Relaxed structures from a DFT study of these cases:
- an N dangling bond (backed by three Ga) with S in place of the N near the interface of SiO2 on the polar faces of GaN
- an N dangling bond (backed by three Ga) near the interface of SiO2 on the polar faces of GaN

They can include metastable forms and reference structures, such as a clean host or a free molecule. Learned potentials proposed many of the starting structures, and made any amorphous part.

A periodic cell (Ga79H5N74O73SSi33, charge +1, net moment 1 μB), relaxed in HSE06:
265
Lattice="11.4786 0 0 -0.4415 11.4701 0 0.483 -0.349 25.1699" pbc="T T T"
S 4.113 2.749 0.398
N 2.298 8.867 0.425
N 8.491 7.25 0.524
N 4.619 11.086 0.575
N 9.384 4.217 0.713
N 3.255 5.802 0.714
N 0.139 6.483 0.716
N 5.428 8.042 0.675
N 1.854 0.415 0.815
N 6.319 5.014 0.795
N 10.323 1.197 0.908
N 7.247 1.949 0.881
N 0.971 3.485 0.852
N 10.691 9.566 0.854
N 7.724 10.379 0.852
Ga 4.078 9.351 1.217
Ga 3.689 0.748 1.327
Ga 8.087 5.505 1.339
Ga 1.885 7.102 1.267
Ga 10.281 7.746 1.277
Ga 7.212 8.585 1.343
Ga 1.005 10.065 1.344
Ga 6.758 0.142 1.373
Ga 2.667 4.122 1.439
Ga 11.114 4.763 1.392
Ga 5.002 6.272 1.426
Ga 0.576 1.701 1.491
Ga 9.013 2.451 1.453
Ga 6.007 3.264 1.48
Ga 9.453 10.906 1.511
N 1.906 7.063 3.245
N 4.095 9.333 3.211
N 6.754 0.145 3.33
N 3.679 0.902 3.282
N 2.772 4.003 3.343
N 11.155 4.741 3.333
N 8.081 5.523 3.29
N 4.993 6.287 3.338
N 10.263 7.787 3.255
N 7.197 8.556 3.284
N 1.027 10.078 3.291
N 0.593 1.689 3.408
N 8.963 2.461 3.393
N 5.878 3.223 3.38
N 9.422 10.863 3.426
Ga 0.131 6.54 3.924
Ga 5.423 8.082 3.947
Ga 2.357 8.829 3.943
Ga 1.913 0.389 3.967
Ga 10.297 1.185 4.033
Ga 7.196 1.921 4
Ga 4.095 2.696 3.957
Ga 1.003 3.481 4.001
Ga 9.389 4.255 3.993
Ga 6.324 5.022 3.992
Ga 3.221 5.796 3.964
Ga 8.52 7.292 3.966
Ga 10.745 9.555 3.963
Ga 7.638 10.341 3.979
Ga 4.552 11.097 3.953
N 1.903 0.393 5.909
N 7.176 1.933 5.929
N 4.086 2.705 5.909
N 1.006 3.473 5.922
N 9.379 4.258 5.926
N 6.311 5.014 5.924
N 3.234 5.774 5.895
N 0.134 6.534 5.884
N 8.511 7.294 5.913
N 5.432 8.067 5.903
N 2.358 8.838 5.894
N 10.753 9.569 5.905
N 7.638 10.339 5.925
N 4.548 11.104 5.907
N 10.293 1.177 5.97
Ga 3.658 0.91 6.548
Ga 8.942 2.463 6.543
Ga 11.159 4.742 6.542
Ga 1.912 7.05 6.516
Ga 6.758 0.145 6.566
Ga 0.602 1.683 6.571
Ga 5.86 3.228 6.553
Ga 2.761 4 6.553
Ga 8.059 5.522 6.603
Ga 4.99 6.285 6.579
Ga 10.279 7.803 6.553
Ga 7.194 8.565 6.584
Ga 4.117 9.328 6.58
Ga 1.022 10.093 6.58
Ga 9.419 10.832 6.552
N 1.934 7.052 8.435
N 6.767 0.148 8.515
N 3.649 0.911 8.494
N 0.613 1.675 8.519
N 8.924 2.46 8.463
N 5.847 3.236 8.493
N 2.726 4.015 8.487
N 11.148 4.721 8.476
N 4.995 6.28 8.532
N 10.269 7.805 8.496
N 7.202 8.566 8.539
N 4.132 9.325 8.545
N 1.022 10.1 8.548
N 9.439 10.817 8.494
N 8.037 5.517 8.557
Ga 10.274 1.18 9.015
Ga 0.164 6.526 9.009
Ga 7.167 1.956 9.131
Ga 4.055 2.735 9.063
Ga 9.378 4.227 9.133
Ga 2.339 8.803 9.144
Ga 4.55 11.143 9.125
Ga 1.915 0.403 9.229
Ga 0.983 3.465 9.19
Ga 6.268 4.991 9.243
Ga 3.22 5.777 9.178
Ga 8.516 7.292 9.206
Ga 5.465 8.034 9.21
Ga 10.753 9.551 9.213
Ga 7.677 10.351 9.17
N 10.237 1.191 10.887
N 3.991 2.765 10.942
N 0.225 6.527 10.87
N 7.126 1.964 11.074
N 9.36 4.213 11.066
N 3.231 5.771 11.096
N 2.378 8.807 11.086
N 7.744 10.377 11.112
N 4.537 11.159 11.101
N 0.9 3.435 11.205
N 6.22 4.961 11.249
N 8.512 7.278 11.177
N 5.486 8.059 11.222
N 10.794 9.493 11.243
N 1.934 0.413 11.279
Ga 4.132 9.349 11.471
Ga 11.106 4.849 11.608
Ga 6.802 0.168 11.697
Ga 3.752 1.056 11.737
Ga 0.437 1.578 11.699
Ga 8.925 2.421 11.659
Ga 5.721 3.125 11.724
Ga 10.351 7.601 11.673
Ga 9.542 10.916 11.675
Ga 2.719 4.005 11.787
Ga 8.022 5.456 11.772
Ga 1.899 7.006 11.781
Ga 7.272 8.629 11.885
Ga 1.098 10.039 11.916
Ga 4.916 6.273 11.959
O 10.625 6.049 13.057
O 10.961 0.338 13.173
O 4.87 2.059 13.203
H 2.73 3.938 13.316
H 1.681 6.936 13.293
O 6.64 -0.15 13.435
O 8.947 1.996 13.418
O 8.187 5.312 13.559
O 7.395 8.958 13.673
O 1.48 9.759 13.655
O 4.792 6.375 13.782
Si 9.826 0.935 14.243
Si 9.605 5.579 14.247
Si 7.069 10.374 14.395
O 8.497 11.131 14.73
Si 4.944 2.424 14.811
O 6.051 3.625 14.888
O 3.162 8.067 14.918
Si 2.382 9.48 14.943
O 10.141 4.247 14.961
O 3.541 10.626 14.966
Si 3.934 6.663 15.12
O 3.498 2.914 15.336
O 2.818 5.481 15.321
O 9.62 6.815 15.291
O 10.587 1.681 15.455
O 5.405 1.193 15.736
O 0.975 3.504 15.691
O 6.103 10.255 15.704
Si 10.889 3.202 15.934
Si 2.485 4.024 15.934
O 7.376 5.81 16.049
Si 4.73 11.075 15.974
Si 6.773 4.289 16.179
O 1.514 9.546 16.29
O 4.794 6.764 16.533
Si 8.517 6.918 16.453
O 7.894 3.267 16.717
O 8.165 8.49 16.672
O 10.48 9.819 16.853
O 5.623 4.426 17.316
O 10.343 3.335 17.47
O 2.611 4.122 17.521
Si 0.477 9.554 17.493
Si 9.003 9.618 17.491
O 4.226 10.799 17.486
O 8.106 10.948 17.685
Si 5.279 5.923 17.853
O 9.116 6.452 17.882
Si 8.819 3.18 18.051
O 0.542 8.14 18.3
O 0.878 10.758 18.516
O 6.606 6.409 18.698
O 8.575 1.797 18.83
Si 2.759 4.868 18.923
O 4.071 5.82 18.918
Si 4.87 -0.187 19.013
Si 7.999 0.3 18.985
O 9.36 9.17 19.014
O 6.41 0.266 19.132
O 8.359 4.338 19.1
Si 8.136 5.944 19.069
O 1.481 5.801 19.249
O 3.98 1.145 19.292
Si 0.994 7.297 19.606
Si 1.153 -0.141 20.021
O 2.93 3.651 19.959
O 4.006 10.045 20.004
O 1.565 1.417 20.167
Si 3.053 2.079 20.239
O 2.234 8.069 20.3
O 8.127 11.061 20.335
Si 9.405 10.086 20.352
O 8.597 6.583 20.479
O 10.673 11.073 20.482
O 11.221 7.136 20.642
Si 2.843 9.414 20.95
O 1.679 10.533 21.044
Si 9.765 7.36 21.284
O 9.446 8.937 21.476
O 3.76 2.088 21.701
O 5.531 0.046 22.152
O 3.207 9.04 22.511
Si 4.65 1.249 22.704
O 9.698 6.785 22.835
O 1.219 7.507 23.449
O 5.741 8.966 23.359
O 5.045 4.47 23.515
O 11.132 4.529 23.544
O 8.465 4.48 23.59
O 2.418 4.931 23.594
O 3.638 0.482 23.73
O 1.103 1.155 23.737
O 5.766 1.99 23.685
O 9.75 2.235 23.659
O 7.012 6.56 23.684
Ga 5.618 10.718 23.709
O 7.793 -0.227 23.827
O 4.331 6.888 23.76
O 8.277 8.649 23.841
Si 2.24 8.671 23.776
O 9.903 10.649 23.837
Ga 0.847 5.806 23.933
O 1.352 10.039 23.911
Ga 6.741 4.573 24.03
Si 8.6 7.093 23.963
Ga 10.831 0.893 24.104
Si 9.837 3.772 24.066
Si 3.85 5.362 24.088
Si 5.746 7.599 24.087
Si 2.179 0.1 24.225
Si 8.442 10.182 24.261
H 7.728 1.568 25.027
H 1.478 3.089 25.001
H 11.141 9.35 25.011

A periodic cell (Ga79H5N74O73SSi33), relaxed in HSE06:
265
Lattice="11.4786 0 0 -0.4415 11.4701 0 0.483 -0.349 25.1699" pbc="T T T"
N 2.301 8.871 0.443
N 8.469 7.229 0.509
S 4.091 2.763 0.562
N 4.617 11.076 0.606
N 9.373 4.2 0.709
N 6.282 4.918 0.739
N 3.216 5.801 0.736
N 0.117 6.497 0.731
N 5.423 8.009 0.687
N 1.893 0.447 0.821
N 10.704 9.572 0.836
N 10.339 1.194 0.917
N 7.242 1.925 0.908
N 0.96 3.5 0.874
N 7.734 10.36 0.864
Ga 4.085 9.327 1.218
Ga 8.027 5.469 1.264
Ga 1.871 7.108 1.274
Ga 10.252 7.752 1.259
Ga 7.203 8.558 1.327
Ga 1.017 10.092 1.313
Ga 6.765 0.117 1.382
Ga 3.709 0.753 1.387
Ga 9.013 2.44 1.444
Ga 11.09 4.768 1.382
Ga 5.009 6.208 1.375
Ga 0.591 1.709 1.492
Ga 2.652 4.128 1.492
Ga 9.463 10.902 1.505
Ga 6.002 3.237 1.552
N 4.093 9.321 3.224
N 6.754 0.129 3.348
N 3.679 0.884 3.341
N 11.14 4.739 3.336
N 8.061 5.51 3.261
N 4.987 6.265 3.319
N 1.894 7.063 3.259
N 10.25 7.787 3.25
N 7.191 8.545 3.282
N 1.021 10.081 3.281
N 0.593 1.687 3.417
N 8.959 2.448 3.396
N 5.882 3.204 3.449
N 2.751 4.007 3.399
N 9.421 10.857 3.426
Ga 0.118 6.537 3.913
Ga 8.508 7.273 3.942
Ga 5.417 8.058 3.927
Ga 2.348 8.83 3.936
Ga 1.906 0.382 3.976
Ga 10.296 1.179 4.026
Ga 7.201 1.901 4.017
Ga 4.083 2.691 3.973
Ga 0.985 3.482 4.012
Ga 9.37 4.253 3.973
Ga 6.32 5.017 3.991
Ga 3.218 5.8 3.966
Ga 10.744 9.549 3.951
Ga 7.638 10.323 3.971
Ga 4.554 11.078 3.969
N 1.895 0.386 5.924
N 7.176 1.919 5.948
N 4.077 2.698 5.932
N 0.993 3.467 5.937
N 9.369 4.251 5.921
N 6.305 5.01 5.933
N 3.229 5.774 5.905
N 0.126 6.529 5.884
N 8.506 7.282 5.904
N 5.426 8.056 5.899
N 2.351 8.835 5.897
N 10.749 9.561 5.903
N 7.637 10.327 5.926
N 4.548 11.092 5.928
N 10.289 1.169 5.972
Ga 3.654 0.9 6.549
Ga 8.941 2.457 6.539
Ga 5.856 3.22 6.548
Ga 2.753 3.998 6.55
Ga 11.146 4.738 6.535
Ga 1.904 7.046 6.51
Ga 10.27 7.796 6.54
Ga 9.416 10.823 6.543
Ga 6.758 0.131 6.569
Ga 0.595 1.676 6.572
Ga 8.053 5.515 6.596
Ga 4.986 6.279 6.577
Ga 7.189 8.552 6.57
Ga 4.113 9.314 6.575
Ga 1.016 10.085 6.578
N 1.927 7.046 8.435
N 6.766 0.138 8.523
N 3.644 0.902 8.501
N 0.608 1.668 8.525
N 8.922 2.454 8.464
N 5.844 3.229 8.496
N 2.719 4.01 8.491
N 11.141 4.716 8.476
N 4.989 6.273 8.537
N 10.262 7.799 8.492
N 7.198 8.557 8.534
N 4.127 9.315 8.549
N 9.435 10.81 8.492
N 8.032 5.509 8.557
N 1.016 10.092 8.551
Ga 10.269 1.172 9.011
Ga 0.158 6.521 9.001
Ga 7.164 1.949 9.124
Ga 4.05 2.728 9.057
Ga 9.372 4.221 9.127
Ga 2.333 8.795 9.141
Ga 4.546 11.133 9.119
Ga 1.91 0.395 9.225
Ga 0.977 3.46 9.182
Ga 6.264 4.983 9.237
Ga 3.214 5.771 9.173
Ga 8.511 7.284 9.197
Ga 5.462 8.026 9.204
Ga 10.748 9.544 9.205
Ga 7.675 10.341 9.162
N 10.233 1.183 10.886
N 3.986 2.758 10.939
N 0.22 6.521 10.865
N 7.123 1.957 11.071
N 9.355 4.205 11.063
N 3.225 5.765 11.096
N 2.374 8.801 11.087
N 7.742 10.369 11.108
N 4.533 11.151 11.1
N 0.896 3.43 11.202
N 6.215 4.955 11.248
N 8.508 7.27 11.173
N 5.483 8.052 11.22
N 10.79 9.486 11.243
N 1.93 0.406 11.28
Ga 4.128 9.341 11.463
Ga 11.102 4.843 11.599
Ga 6.799 0.16 11.687
Ga 3.748 1.048 11.728
Ga 0.434 1.573 11.691
Ga 8.921 2.414 11.654
Ga 5.717 3.118 11.715
Ga 10.347 7.595 11.664
Ga 9.539 10.908 11.669
Ga 2.715 3.997 11.781
Ga 8.018 5.449 11.764
Ga 1.892 6.999 11.776
Ga 7.27 8.621 11.877
Ga 1.095 10.033 11.916
Ga 4.911 6.267 11.953
O 10.623 6.04 13.051
O 10.96 0.332 13.17
O 4.873 2.052 13.198
H 2.724 3.924 13.31
H 1.671 6.934 13.288
O 6.647 -0.153 13.428
O 8.948 1.994 13.416
O 8.184 5.301 13.553
O 7.401 8.952 13.665
O 1.469 9.756 13.659
O 4.788 6.385 13.777
Si 9.827 0.931 14.237
Si 9.601 5.574 14.24
Si 7.074 10.368 14.385
O 8.5 11.126 14.725
Si 4.946 2.417 14.804
O 6.05 3.623 14.881
O 3.146 8.062 14.922
Si 2.376 9.481 14.945
O 10.139 4.247 14.961
O 3.544 10.618 14.954
Si 3.924 6.66 15.113
O 3.498 2.906 15.324
O 2.812 5.472 15.295
O 9.612 6.817 15.275
O 10.584 1.677 15.452
O 5.407 1.186 15.727
O 0.973 3.496 15.678
O 6.106 10.245 15.691
Si 10.887 3.199 15.929
Si 2.483 4.019 15.918
O 7.366 5.82 16.032
Si 4.734 11.066 15.964
Si 6.771 4.296 16.169
O 1.519 9.561 16.297
Si 8.511 6.924 16.44
O 4.78 6.757 16.528
O 7.897 3.279 16.705
O 8.175 8.498 16.665
O 10.486 9.838 16.848
O 5.621 4.425 17.305
O 10.342 3.332 17.465
O 2.614 4.128 17.5
Si 0.48 9.574 17.503
Si 9.011 9.628 17.488
O 4.24 10.778 17.473
O 8.103 10.953 17.677
Si 5.267 5.917 17.849
O 9.11 6.445 17.862
Si 8.815 3.184 18.045
O 0.533 8.155 18.302
O 0.881 10.782 18.52
O 6.599 6.41 18.68
O 8.566 1.799 18.817
Si 2.744 4.859 18.912
O 4.061 5.808 18.912
Si 4.87 -0.197 19.002
Si 7.999 0.299 18.984
O 9.372 9.185 19.008
O 6.41 0.257 19.129
O 8.355 4.343 19.09
Si 8.131 5.949 19.058
O 3.972 1.134 19.235
O 1.46 5.795 19.213
Si 0.988 7.291 19.599
O 2.899 3.636 19.932
Si 1.177 -0.148 20.045
O 4.008 10.034 19.986
O 1.631 1.391 20.248
Si 3.116 2.076 20.249
O 2.257 8.037 20.263
O 8.139 11.066 20.328
O 8.596 6.606 20.448
Si 9.421 10.094 20.353
O 10.683 11.09 20.481
O 11.221 7.129 20.642
Si 2.86 9.377 20.937
O 1.67 10.464 21.037
Si 9.76 7.355 21.288
O 9.466 8.94 21.467
O 3.957 2.151 21.617
O 5.484 0.024 22.229
O 3.24 8.969 22.472
Si 4.882 1.428 22.706
O 9.652 6.758 22.815
O 6.108 2.252 23.369
O 5.742 8.95 23.401
O 4.966 4.547 23.5
O 1.165 7.6 23.499
O 9.806 2.231 23.64
O 8.371 4.405 23.636
O 11.062 4.597 23.55
O 2.349 5.005 23.601
O 1.152 1.185 23.747
O 6.986 6.577 23.652
Ga 5.614 10.692 23.732
O 3.739 0.81 23.775
O 4.261 6.939 23.814
Si 2.291 8.687 23.778
O 8.328 8.651 23.838
O 9.916 10.662 23.845
O 7.791 -0.24 23.858
Ga 6.61 3.964 23.924
Ga 0.787 5.872 23.941
Si 8.532 7.067 23.938
O 1.56 10.145 23.885
Ga 10.885 0.895 24.11
Si 9.796 3.771 24.052
Si 3.794 5.397 24.104
Si 5.741 7.554 24.084
Si 2.326 0.223 24.215
Si 8.456 10.177 24.268
H 1.495 3.11 25.023
H 11.135 9.353 24.992
H 7.694 1.548 25.053
